DFT results

r²SCAN predicts that MnWN<sub>2</sub> (space group Pbcm) has a binding energy per atom relative to free atoms (SOC included) of 5.71 eV atom⁻¹.

r²SCAN predicts that K<sub>2</sub>Ta<sub>4</sub>O<sub>11</sub> (space group R-3c) has a binding energy per atom relative to free atoms (SOC included) of 6.72 eV atom⁻¹.

r²SCAN predicts that Rb2K2OsO4 (space group C2/m) has a binding energy per atom relative to free atoms (SOC included) of 3.92 eV atom⁻¹.

r²SCAN gives Mg<sub>2</sub>ZnWO<sub>6</sub> (space group R3) a binding energy per atom relative to free atoms (SOC included) of 5.43 eV atom⁻¹.

r²SCAN gives LaHfNbO<sub>6</sub> (space group P-31c) a binding energy per atom relative to free atoms (SOC included) of 7.18 eV atom⁻¹.

r²SCAN predicts that La<sub>2</sub>ZnPtO<sub>6</sub> (space group C2/m) has a binding energy per atom relative to free atoms (SOC included) of 5.59 eV atom⁻¹.

r²SCAN predicts that La<sub>2</sub>ScPt<sub>2</sub> (space group P4/mbm) has a binding energy per atom relative to free atoms (SOC included) of 5.40 eV atom⁻¹.

r2SCAN+rVV10 predicts that KMgIrCl<sub>6</sub> (space group P-31c) has a binding energy per atom relative to free atoms (SOC included) of 3.51 eV atom⁻¹.

r²SCAN gives La<sub>12</sub>Ru<sub>2</sub>Pt<sub>5</sub> (space group C2/m) a binding energy per atom relative to free atoms (SOC included) of 5.17 eV atom⁻¹.

r2SCAN+rVV10 gives K4Ta2S11 (space group P-1) a binding energy per atom relative to free atoms (SOC included) of 4.21 eV atom⁻¹.

r²SCAN gives K<sub>2</sub>Os(NO)(NO<sub>2</sub>)<sub>2</sub>Cl<sub>3</sub> (space group P2<sub>1</sub>/m) a binding energy per atom relative to free atoms (SOC included) of 3.94 eV atom⁻¹.

r2SCAN+rVV10 gives K<sub>2</sub>CuTaS<sub>4</sub> (space group Fddd) a binding energy per atom relative to free atoms (SOC included) of 4.50 eV atom⁻¹.